At the optB88-vdW//r²SCAN+rVV10 level, the reaction O-H* + MoO2Cl2 → O-MoOCl2(OH)* on a-Ta2O5 slab with 4.7 surface OH per nm² (lateral cell area: 1.27 nm²) (remark: r2SCAN+rVV10 missed its lab check on barriers; a lower path may exist; a proton moves first, over the path's highest saddle; one patch of a glass that a learned potential made; the slab has a lower form) shows a transition-state energy of a proton's move on adsorption (relative to the separated reactants) of -1.02 eV. At the optB88-vdW//r²SCAN+rVV10 level, the reaction TiCl4 → TiCl3* + Cl* on a-HfO2 slab with 6.7 surface OH per nm² (lateral cell area: 1.19 nm²) (remark: r2SCAN+rVV10 missed its lab check on barriers; a lower path may exist; a proton moves first, over the path's highest saddle; one patch of a glass that a learned potential made) shows a transition-state energy of a proton's move on adsorption (relative to the separated reactants) of -1.20 eV. According to HSE06-D3(BJ)//r²SCAN+rVV10, the reaction N-H* + MoCl5 → N-MoCl4* + HCl on (3 NH2 + 1 NH3) per 4 top Al atoms on AlN(0001) (lateral cell area: 1.00 nm²) (remark: r2SCAN+rVV10 missed its lab check on barriers; a lower path may exist; a proton moves first, over the path's highest saddle; the polar slab has an unscreened field) has a transition-state energy of a proton's move on adsorption (relative to the separated reactants) of -0.24 eV.